compound, space group, system, functional, calculated smallest direct gap [eV], hole mass (harmonic mean over directions) [m_e], energy relative to the unstrained cell [meV/atom], "mean in-plane stress, positive in tension [GPa]"
tetragonal MgBeSi₂As₄, I4̄, "-3% biaxial strain in the (001) plane, other dimensions held", hybrid DFT (HSE06), 1.716, 0.276, 21.50, -5.751